Calculated properties

Compound & Symmetry & System & Theory & Highest r2SCAN+U+V on-site magnetic moment [μB] \\
\hline
Cs4Ti3Cl10 & Cmce & element: Ti & r²SCAN+U+V (U and V by linear response) & 1.61 \\